compound, symmetry, method, result
Zn2Pt3O8, R3m, DFT (r2SCAN), magnetic moment 0.00 μ_B/atom
Na2Ac2V3O10, I4/mmm, r2SCAN+U, E_form -2.89 eV/atom
NiFeVO4, Imma, r2SCAN+U, theoretical density 5.22 g/cm3; energy relative to competing phases -18 meV atom⁻¹
ordered MnSe0.5S0.5, I-42d, r2SCAN+rVV10, max. AM spin splitting 0.19 eV; average AM spin splitting 0.031 eV; energy of the lowest non-altermagnetic order relative to the lowest altermagnetic order 4.2 meV per magnetic atom
Li3CuRh4O8, R-3m, DFT (r2SCAN), theoretical density 6.71 g/cm3; energy relative to competing phases 75 meV atom⁻¹; cohesive energy 4.51 eV/atom
Mg2MnPBr3, P-3m1, r2SCAN+rVV10, magnetic moment 0.00 μ_B/atom
LaAcCu2Te4, C2/m, DFT-PBEsol, magnetic moment 0.00 μ_B/atom
NaAlH4, P3121, DFT-PBE, magnetic moment 0.00 μ_B/atom